First-principles data

Task: estimate the PET-MAD-S 1.6 (machine-learned potential) result for Cu2Al2S3Te (C2).
Answer: volume per atom 20.3 Å^3/atom

Q: What does r2SCAN+D3(BJ) give for a neutral missing Sb atom (V_Sb) in orthorhombic Rb4Au2SbBi (Amm2, No. 38) (32-atom simulation cell)?
A: The largest local spin magnetic moment μ_spin is 0.045 μ_B.